{"formula": "a-HfO2 (6.7 F/nm²)", "case": "F atom (bonded to C, and to Hf of the surface) of intact adsorbed CHF3, surface concentration Γ = 0.84 nm⁻²", "xc": "HSE06 ΔSCF on r²SCAN+rVV10 geometries", "remark": "its lab check passed, but had no case like this; one small patch, and a learned potential made the glass; the surface is metastable, as it has a lower form", "binding energy E_b of the fluorine 1s level with respect to the vacuum level of the surface without adsorbates (calibrated to one measured line) [eV]": 694.28}